[GGA-PBEsol] W6Os7 (R-3m), on the lattice of W6Fe7: mean distance to the nearest neighbour = 2.427 Å, mean distance from the Os site to its first shell of neighbours = 2.549 Å
[r²SCAN] HfWMn4 (F-43m), on the lattice of TiWMn4: mean distance to the nearest neighbour = 2.477 Å, mean distance from the Hf site to its 16 nearest neighbours = 2.786 Å